{"compound": "HfZrO4", "space_group": "Pc", "system": "Ga on Hf's site next to La on Hf's site, polar orthorhombic phase, Hf and Zr in alternate (001) planes, charge -1, spin 1/2, about C1 symmetry, nucleus: Zr with 7 O at 2.05 to 2.32 Å, 2.15 Å from the atom with the most spin", "method": "DD-PBE0 on HSE06 geometries", "remark": "this charge is never the stable one; the isotropic part lacks core polarization", "⁹¹Zr dipolar hyperfine term T (A∥ = a_iso + 2T) [MHz]": -3.87}
{"compound": "m-zirconium dioxide", "system": "nearest-neighbor Cl_{O}–F_{O} pair, charge -1, spin 1/2, on the O site with 3 Zr at a mean 2.09 Å and the O site with 3 Zr at a mean 2.09 Å, about C1 symmetry, nucleus: Zr with 5 O at 2.11 to 2.27 Å, 1 F at 2.35 Å and 1 Cl at 2.41 Å, 4.52 Å from the atom with the most spin", "method": "PBEsol on HSE06 geometries", "remark": "hardly checked against measurements for such a metal; this charge is never the stable one; the orbital term is left out, and may be large; the isotropic part lacks core polarization", "⁹¹Zr dipolar hyperfine term T (A∥ = a_iso + 2T) [MHz]": 0.55}